DFT results

According to DFT (PBEsol), Ca<sub>2</sub>Cu<sub>6</sub>P<sub>5</sub> (I4/mmm, tetragonal) (DFT-r2SCAN optimised crystal structure) has a product ρλ of resistivity and mean free path (constant mean free path, along a) of 23.9 ×10⁻¹⁶ Ω m², a product ρλ of resistivity and mean free path (constant mean free path, along c) of 41.3 ×10⁻¹⁶ Ω m² and a product ρλ of resistivity and mean free path (constant mean free path, from the conductivity's mean over directions) of 27.8 ×10⁻¹⁶ Ω m².

At the DFT (PBEsol) level, Cr3Si-type Mo<sub>3</sub>Pt (DFT-r2SCAN optimised crystal structure) (remark: the lattice has imaginary phonons at 295 K in one or more functionals) shows a product ρλ of resistivity and mean free path (constant mean free path) of 9.17 ×10⁻¹⁶ Ω m².

According to HSE06 hybrid DFT, ScRh<sub>3</sub> (Pm-3m, cubic) (DFT-r2SCAN optimised crystal structure) has a product ρλ of resistivity and mean free path (constant mean free path) of 7.83 ×10⁻¹⁶ Ω m².

At the DFT (PBEsol) level, Lu<sub>3</sub>Cu<sub>4</sub>Ge<sub>4</sub> (Immm, orthorhombic) (crystal structure from r²SCAN, cell edges a, b, c in order of increasing length) shows a product ρλ of resistivity and mean free path (constant mean free path, along a) of 20.3 ×10⁻¹⁶ Ω m², a product ρλ of resistivity and mean free path (constant mean free path, along b) of 30.5 ×10⁻¹⁶ Ω m², a product ρλ of resistivity and mean free path (constant mean free path, along c) of 42.0 ×10⁻¹⁶ Ω m² and a product ρλ of resistivity and mean free path (constant mean free path, from the conductivity's mean over directions) of 28.3 ×10⁻¹⁶ Ω m².